{"compound": "SbSe2", "space_group": "C2/m", "method": "r2SCAN+D3(BJ)", "average distance d_avg from Sb to the 5 nearest atoms [angstrom]": 2.824}
{"compound": "Al5 Co1 Nb1", "space_group": "P4/mmm, #123", "system": "neutral Vac_Nb center, 28-atom cell", "method": "DFT-LDA", "N(E) within ~0.4 eV of EF [states/eV per atom]": 0.408}